{"formula": "rhombohedral Y2Ir3Ga", "sg": "R-3m, no. 166", "case": "substitutional Zn on the Ga site, 1 out of 4", "xc": "LDA", "remark": "doubtful: it includes the strain energy of another functional's geometry", "substitutional energy [eV]": 0.64}
{"formula": "Ca3PtZn8", "sg": "R-3m", "case": "Cu substituting for Zn (6-fold site), 1 in 32", "xc": "PBEsol", "substitutional energy [eV]": 0.10}
{"formula": "rhombohedral Al4C3", "sg": "R-3m", "case": "F substituting for C (6-fold site), 1 in 21", "xc": "rev-vdW-DF2", "remark": "doubtful: it includes the strain energy of another functional's geometry", "substitutional energy [eV]": -0.88}
{"formula": "4H-ZnS", "sg": "P6_3mc, no. 186", "case": "substitutional Cr on the Zn site (site 1 of 2), 1 out of 16", "xc": "r2SCAN+rVV10", "substitutional energy [eV]": 1.11}